| compound | symmetry | functional | formation energy [eV per atom] | observed |
|---|---|---|---|---|
| half-Heusler ScPtSb | F4̄3m | r2SCAN | -1.3 | - |
| Mg₂Cu | Fddd | r2SCAN | -0.1 | formation enthalpy -6.95 kcal/mol (298 K) |
| La₂P | Fm3̄m | r2SCAN+rVV10 | -1.1 | - |
| RbGeBr₃ | R3c | r2SCAN+rVV10 | -1.2 | - |
| W4TcP5 | Amm2 | PBEsol | -0.5 | - |
| Na₄SiO₄ | C2/c | r2SCAN | -2.3 | Na4SiO4 (monoclinic): formation enthalpy -2106 kJ/mol, or -2.425 eV/atom (298 K) |
| LaIr₂P₂ | P4/nmm | r2SCAN | -1.1 | - |
| Th₃RhIr₂Sn₃ | P6̄2m | r2SCAN | -1.0 | - |
| Sr₂CaTeO₆ | R3̄ | r2SCAN | -2.6 | - |
| BaCdSiS4 | Ama2 | r2SCAN | -1.4 | - |
| EuCo₂As₂ | I4/mmm | r2SCAN | -0.7 | - |
| Cd2P2O7 | C2/m | r2SCAN+D4 | -2.2 | - |
| CuRuTa₂S₄ | P1̄ | r2SCAN | -0.8 | - |
| YNiGa₂ | Cmcm | r2SCAN | -0.7 | - |
| Cs₂TlAgCl₆ | Fm3̄m | r2SCAN+rVV10 | -1.6 | - |
| Ba₂(O₂)Cl₂ | C2/m | vdW-DF-cx | -2.3 | - |